Computed values

WCl2 + F channel of gas-phase WFCl2 dissociation by CCSD(T)//ωB97X-D3(BJ) (remark: not checked against measurements; a ground state's spin is unsure) -> bond dissociation energy (BDE) at 0 K 5.68 eV
RhO2 + O channel of gas-phase RhO3 dissociation by ωB97M-V//ωB97X-D3(BJ) (remark: not checked against measurements; the double hybrid and the other functionals disagree; spin-contaminated) -> bond dissociation energy (BDE) at 0 K 2.85 eV
the gas-phase dissociation GeCl(NH2) → Ge(NH2) + Cl by r2SCAN-D4//ωB97X-D3(BJ) (remark: not checked against measurements) -> bond dissociation energy (BDE) at 0 K 4.20 eV
CF2Br + Cl channel of gas-phase CF2ClBr dissociation by ωB97M-V//ωB97X-D3(BJ) (remark: not checked against measurements) -> bond dissociation energy (BDE) at 0 K 3.49 eV
gas-phase dissociation Mo(NtBu)H2 → Mo(NtBu)H + H by r2SCAN-D4//ωB97X-D3(BJ) (remark: not checked against measurements) -> bond dissociation energy (BDE) at 0 K 2.74 eV
the gas-phase dissociation GeMe3(OtBu) → GeMe3 + OtBu by B2GP-PLYP-D3(BJ)//ωB97X-D3(BJ) (remark: not checked against measurements) -> bond dissociation energy (BDE) at 0 K 4.11 eV
the gas-phase dissociation FeI(CO)2 → Fe(CO)2 + I by CCSD(T)//ωB97X-D3(BJ) (remark: not checked against measurements; spin-contaminated) -> bond dissociation energy (BDE) at 0 K 2.80 eV
gas-phase dissociation La(iPrCp) → La + iPrCp by ωB97M-V//ωB97X-D3(BJ) (remark: not checked against measurements; a ground state's spin is unsure; spin-contaminated; an atom's spin-orbit lowering may be too small) -> bond dissociation energy (BDE) at 0 K 4.03 eV
the gas-phase dissociation Co(NMe2) → Co + NMe2 by PBE0-D3(BJ)//ωB97X-D3(BJ) (remark: not checked against measurements; a ground state's spin is unsure; an electronic state is unsure) -> bond dissociation energy (BDE) at 0 K 2.18 eV
the gas-phase dissociation TiF2(OH) → TiF2 + OH by PBE0-D3(BJ)//ωB97X-D3(BJ) (remark: not checked against measurements) -> bond dissociation energy (BDE) at 0 K 5.05 eV
the gas-phase dissociation PF2Br → PFBr + F by r2SCAN-D4//ωB97X-D3(BJ) (remark: not checked against measurements) -> bond dissociation energy (BDE) at 0 K 5.16 eV
gas-phase dissociation TaF5(PMe3) → TaF4(PMe3) + F by ωB97M-V//ωB97X-D3(BJ) (remark: not checked against measurements) -> bond dissociation energy (BDE) at 0 K 6.20 eV
the gas-phase dissociation AlMe2(NHtBu) → AlMe2 + NHtBu by PBE0-D3(BJ)//ωB97X-D3(BJ) (remark: not checked against measurements) -> bond dissociation energy (BDE) at 0 K 4.15 eV
WCl4(AsH3) + O channel of gas-phase WOCl4(AsH3) dissociation by r2SCAN-D4//ωB97X-D3(BJ) (remark: not checked against measurements) -> bond dissociation energy (BDE) at 0 K 6.09 eV
WO(OH) + O channel of gas-phase WO2(OH) dissociation by r2SCAN-D4//ωB97X-D3(BJ) (remark: not checked against measurements) -> bond dissociation energy (BDE) at 0 K 7.42 eV
B(OH2) + F channel of gas-phase BF(OH2) dissociation by ωB97M-V//ωB97X-D3(BJ) (remark: not checked against measurements; the neutral has a lower form) -> bond dissociation energy (BDE) at 0 K 7.70 eV